{"compound": "CdHgTe2", "space_group": "P3m1", "system": "1 GPa", "method": "LDA", "lowest ω_opt(Γ) (< 0 if imaginary) [cm^-1]": 21.04}
{"compound": "SiGe", "space_group": "P3m1", "method": "Tersoff (force field)", "lowest ω_opt(Γ) (< 0 if imaginary) [cm^-1]": 78.83}
{"compound": "BiAsO4", "space_group": "I-4", "method": "MACE-MPA-0 (machine-learned potential)", "lowest ω_opt(Γ) (< 0 if imaginary) [cm^-1]": 42.84}
{"compound": "LaScGa2O6", "space_group": "P4/mmm", "method": "SevenNet-0 (machine-learned potential)", "lowest ω_opt(Γ) (< 0 if imaginary) [cm^-1]": -295.6}
{"compound": "Hf3Zr2Se10", "space_group": "P-3m1", "system": "(0001)-plane biaxial strain: +1%", "method": "MACE-MPA-0+D3(BJ) (machine-learned potential)", "lowest ω_opt(Γ) (< 0 if imaginary) [cm^-1]": 12.20}
{"compound": "Sr3HfTi2O9", "space_group": "P4/mmm", "method": "MACE-MPA-0+D3(BJ) (machine-learned potential)", "lowest ω_opt(Γ) (< 0 if imaginary) [cm^-1]": -167.7}
{"compound": "Co2NiAl", "space_group": "Fm-3m", "system": "6 GPa", "method": "SevenNet-l3i5 (machine-learned potential)", "lowest ω_opt(Γ) (< 0 if imaginary) [cm^-1]": 243.4}
{"compound": "AlB5P6", "space_group": "Cm", "method": "SevenNet-l3i5 (machine-learned potential)", "lowest ω_opt(Γ) (< 0 if imaginary) [cm^-1]": 177.4}
{"compound": "SrNb3S6", "space_group": "R3m", "method": "MACE-MPA-0 (machine-learned potential)", "lowest ω_opt(Γ) (< 0 if imaginary) [cm^-1]": 40.54}
{"compound": "AgCaLaTeO6", "space_group": "F-43m", "method": "PBE", "lowest ω_opt(Γ) (< 0 if imaginary) [cm^-1]": -260.3}
{"compound": "KHV2O6", "space_group": "R3", "method": "PBEsol", "lowest ω_opt(Γ) (< 0 if imaginary) [cm^-1]": -1450}
{"compound": "cadmium aluminum oxide", "space_group": "Pnma", "method": "MACE-MPA-0 (machine-learned potential)", "lowest ω_opt(Γ) (< 0 if imaginary) [cm^-1]": -157.2}
{"compound": "NaLiW2O4", "space_group": "C2/m", "method": "PET-OMat-S (machine-learned potential)", "lowest ω_opt(Γ) (< 0 if imaginary) [cm^-1]": 66.04}
{"compound": "GaAl2PAs2", "space_group": "I-4m2", "system": "(001)-plane biaxial strain: +3%", "method": "r2SCAN", "lowest ω_opt(Γ) (< 0 if imaginary) [cm^-1]": 87.13}
{"compound": "GdGa3O6", "space_group": "Cm", "method": "MACE-MPA-0+D3(BJ) (machine-learned potential)", "lowest ω_opt(Γ) (< 0 if imaginary) [cm^-1]": 52.32}
{"compound": "WCrO6", "space_group": "Pm", "method": "PET-OMAD-S+D3(BJ) (machine-learned potential)", "lowest ω_opt(Γ) (< 0 if imaginary) [cm^-1]": 28.86}
{"compound": "Mg4Sb2Se", "space_group": "P4/mmm", "method": "LDA", "lowest ω_opt(Γ) (< 0 if imaginary) [cm^-1]": -36.30}
{"compound": "Cs2Cd2Cl3I3", "space_group": "P-4m2", "method": "PET-OMAD-S (machine-learned potential)", "lowest ω_opt(Γ) (< 0 if imaginary) [cm^-1]": -57.23}
{"compound": "BAlP2", "space_group": "P-4m2", "method": "PBE", "lowest ω_opt(Γ) (< 0 if imaginary) [cm^-1]": 190.9}
{"compound": "In3GaAs4", "space_group": "Cm", "method": "PET-OMat-S (machine-learned potential)", "lowest ω_opt(Γ) (< 0 if imaginary) [cm^-1]": 40.87}
{"compound": "K4PbP2", "space_group": "R-3m", "method": "PBEsol", "lowest ω_opt(Γ) (< 0 if imaginary) [cm^-1]": -120.3}
{"compound": "lead zirconate titanate 50/50", "space_group": "P4/mmm", "system": "at the lattice parameters of Ba2ZrTiO6", "method": "PBEsol", "lowest ω_opt(Γ) (< 0 if imaginary) [cm^-1]": -288.3}
{"compound": "SbNbSe4", "space_group": "Cmmm", "method": "SevenNet-0 (machine-learned potential)", "lowest ω_opt(Γ) (< 0 if imaginary) [cm^-1]": -51.64}
{"compound": "PbGePAs", "space_group": "R3m", "method": "LDA", "lowest ω_opt(Γ) (< 0 if imaginary) [cm^-1]": 45.39}
{"compound": "Zn4TeSe3", "space_group": "R3m", "method": "PBEsol", "lowest ω_opt(Γ) (< 0 if imaginary) [cm^-1]": 37.02}
{"compound": "beta-trilithium nitride", "space_group": "P63/mmc", "method": "PBEsol+D3(BJ)", "lowest ω_opt(Γ) (< 0 if imaginary) [cm^-1]": 247.1}
{"compound": "Ru3AuAlB7", "space_group": "Pm", "method": "PET-MAD-S 1.6 (machine-learned potential)", "lowest ω_opt(Γ) (< 0 if imaginary) [cm^-1]": 54.17}
{"compound": "Hg3ZnTe4", "space_group": "P-4m2", "method": "AM05", "lowest ω_opt(Γ) (< 0 if imaginary) [cm^-1]": 24.74}
{"compound": "rutile germanium oxide", "system": "+2.4% (001) biaxial strain, out-of-plane dimension fixed", "method": "r2SCAN", "lowest ω_opt(Γ) (< 0 if imaginary) [cm^-1]": 181.5}
{"compound": "Li4YTaO6", "space_group": "C2", "method": "PBEsol", "lowest ω_opt(Γ) (< 0 if imaginary) [cm^-1]": 96.07}
{"compound": "Na2Zn2CSe", "space_group": "P4mm", "method": "PET-OMat-S (machine-learned potential)", "lowest ω_opt(Γ) (< 0 if imaginary) [cm^-1]": 45.06}
{"compound": "CoAl2", "space_group": "Cmcm", "method": "PBEsol", "lowest ω_opt(Γ) (< 0 if imaginary) [cm^-1]": 143.4}